Calculated properties

non-crystalline InGaZnO4 formed by cooling at 270 kelvin per picosecond, O atom (bonded to 2 Ga and 2 Zn; 2.52 Å from the defect) at interstitial H (charge -1; as H on metal; nearest metals Ga at 1.7 Å, In at 2.3 Å, Ga at 2.5 Å, Ga at 2.6 Å and Zn at 3.1 Å); r2SCAN meta-GGA (remark: not checked against measurements; a learned potential made the glass; usually not the lowest form at this charge; without the cell's charged background, about 0.2 eV higher per unit of positive charge; with the core hole its sign may differ); initial-state oxygen 1s core-electron binding energy minus its mean value in the film without defects: -0.15 eV; ΔEB(O 1s, initial state) with respect to the same site in the defect-free cell: -0.39 eV